Calculated properties

At the N12 level, Ca₂NF in Fd-3m, no. 227 shows a calculated band gap Eg of 2.0 eV.
At the HSE06 level, the La₂Ni₂Ga (110) surface in Cmmm, no. 65 (11.3 Å thick layer) shows a calculated band gap Eg of 0.0 eV.
Measurements on bulk CdO (phase not stated) find a band gap of 0.84 eV (low-temperature data where available). At the HSE06 level, the CdO (10-11) surface in P6₃/mmc, no. 194 (8.2 Å thick layer) shows a calculated band gap Eg of 1.5 eV.
At the HSE06 level, the (10-10) surface of Y3PtAu2In3 in P-62m (19.9 Å film) shows a calculated band gap Eg of 0.0 eV.
At the HSE06 level, PtSTe in P2₁/m, no. 11 shows a calculated band gap Eg of 0.0 eV.
According to HSEsol, ordered Ge₀.₁₂₅Si₀.₈₇₅ in C2/m, no. 12 has a calculated band gap Eg of 0.0 eV.
At the HSE06 level, the IrCo₄Al₅ (010) surface in Cmmm, no. 65 (10.1 Å thick layer) shows a calculated band gap Eg of 0.0 eV.
According to HSE06, La₂Rh₂Ga in Cmce, no. 64 has a calculated band gap Eg of 0.0 eV.
According to HISS, the BaMg₂P₂O₈ (10-11) surface in P-3, no. 147 (4.0 Å thick layer) has a calculated band gap Eg of 6.6 eV.
According to HSE06, the TaTi₂SiC₄ (11-20) surface in P3m1, no. 156 (8.2 Å thick layer) has a calculated band gap Eg of 0.0 eV.
According to r2SCAN, FrNa2SbS4 in I-42m has a calculated band gap Eg of 2.7 eV.
According to HSE06, the Ag₄Cu (001) surface in P4/nmm, no. 129 (19.1 Å thick layer) has a calculated band gap Eg of 0.0 eV.
According to HSE06, MoPd₅Cu₂ in Fmmm, no. 69 has a calculated band gap Eg of 0.0 eV.
At the optPBE-vdW level, CsKZn₂SbP in C2/m, no. 12 shows a calculated band gap Eg of 0.3 eV.
At the HSE06 level, the Y₃GeTe₂ (010) surface in C2/m, no. 12 (19.0 Å thick layer) shows a calculated band gap Eg of 0.0 eV.
At the HLE17 level, V2Ru4GaSi in P42/mmc shows a calculated band gap Eg of 0.0 eV.